Computed values

gaseous FeF2, name: iron difluoride
functional: binary-encounter-Bethe (BEB) theory on G0W0 levels//ωB97X-D3(BJ)
remark: not checked against measurements
peak value of the total electron ionisation cross-section Q_ion: 6.03 Å²
energy of the electron-impact ionisation cross-section maximum: 118 eV

gaseous Ir(SiH3)(CO)2, name: dicarbonyl(silyl)iridium
functional: binary-encounter-Bethe (BEB) theory on G0W0 levels//ωB97X-D3(BJ)
remark: not checked against measurements
peak value of the total electron ionisation cross-section Q_ion: 17.8 Å²
energy of the electron-impact ionisation cross-section maximum: 74 eV

gaseous LaOBr, name: bromooxolanthanum
functional: binary-encounter-Bethe (BEB) theory on G0W0 levels//ωB97X-D3(BJ)
remark: not checked against measurements
peak value of the total electron ionisation cross-section Q_ion: 13.0 Å²
energy of the electron-impact ionisation cross-section maximum: 66 eV

gaseous As(O)H, name: hydridooxoarsenic
functional: binary-encounter-Bethe (BEB) theory on G0W0 levels//ωB97X-D3(BJ)
remark: this method missed its lab check
peak value of the total electron ionisation cross-section Q_ion: 5.70 Å²

gaseous MoCp2Cl, name: chlorobis(cyclopentadienyl)molybdenum
functional: binary-encounter-Bethe (BEB) theory on G0W0 levels//ωB97X-D3(BJ)
remark: not checked against measurements
peak value of the total electron ionisation cross-section Q_ion: 35.0 Å²
energy of the electron-impact ionisation cross-section maximum: 68 eV

gaseous Si(NCO), name: (isocyanato)silicon
functional: binary-encounter-Bethe (BEB) theory on G0W0 levels//ωB97X-D3(BJ)
remark: this method missed its lab check
peak value of the total electron ionisation cross-section Q_ion: 8.29 Å²

gaseous [LiBr]2, name: lithium bromide dimer
functional: binary-encounter-Bethe (BEB) theory on Hartree-Fock orbitals with an ωB97M-V threshold
remark: this method missed its lab check
peak value of the total electron ionisation cross-section Q_ion: 11.9 Å²

gaseous MoHCl3, name: trichlorohydridomolybdenum
functional: binary-encounter-Bethe (BEB) theory on G0W0 levels//ωB97X-D3(BJ)
remark: not checked against measurements
peak value of the total electron ionisation cross-section Q_ion: 15.6 Å²
energy of the electron-impact ionisation cross-section maximum: 70 eV